{"formula": "ZrTi₂", "sg": "P6/mmm, #191", "case": "Oᵢ defect", "xc": "r²SCAN", "difference in total cell magnetic moment (with minus without one interstitial O atom) [μ_B]": 0.00}
{"formula": "Ba₃Ti₂O₆", "sg": "I4/mmm, #139", "case": "Oᵢ defect", "xc": "r²SCAN", "difference in total cell magnetic moment (with minus without one interstitial O atom) [μ_B]": 1.46}